First-principles data

formula & case & theory & nearest nonbonded approach of adsorbate Al to surface C [Å] \\
\hline
AlEt3 adsorbed on a free sheet of graphene & coverage 0.77 per nm², intact & r2SCAN+rVV10 & 3.36 \\